DFT results

alpha-cristobalite SiO2 (101) surface carrying 4.9 × 10¹⁴ single silanols/cm², loss peak (mostly the O-H stretch of hydrogen-bonded OH bonded to Si; the lower in wavenumber of 2 such) in the infrared difference spectrum (after less before, reacting groups only, field normal to the surface, 20 cm-1 line width) of the step Ta-O-H* + HfCl4 → Ta-O-HfCl3* + HCl (earlier: TaCl5 binds at O-H and loses Cl as HCl, then H2O replaces the grafted group's Cl with OH, releasing HCl (four times)), 1.6 nm² cell; r2SCAN+rVV10 (remark: such values missed their lab check in r2SCAN+rVV10; the product may have lower forms); harmonic wavenumber: 3094 cm-1